{"formula": "wurtzite aluminum nitride", "sg": "P6_3mc, hexagonal", "case": "selenium-on-nitrogen substitution, charge 0, spin 1/2, about Cs symmetry, nucleus: Al with 3 N at 1.88 to 1.89 Å, 1 Se at 2.36 Å and 2 Al at 2.62 to 2.64 Å, with the most spin", "xc": "DD-PBE0 on HSE06 geometries", "remark": "the isotropic part lacks core polarization", "isotropic hyperfine parameter a for ²⁷Al [MHz]": 262, "axial part b of the aluminum-27 hyperfine interaction (A∥ = A_iso + 2b) [MHz]": 30.3}
{"formula": "corundum (alumina)", "case": "carbon–zirconium defect pair (C_O–Zr_Al), charge 0, spin 1/2, about C1 symmetry, nucleus: Al with 5 O at 1.87 to 2.05 Å and 1 C at 1.92 Å, 1.92 Å from the atom with the most spin", "xc": "r2SCAN on HSE06 geometries", "remark": "the isotropic part lacks core polarization", "isotropic hyperfine parameter a for ²⁷Al [MHz]": -37.3, "axial part b of the aluminum-27 hyperfine interaction (A∥ = A_iso + 2b) [MHz]": 0.57}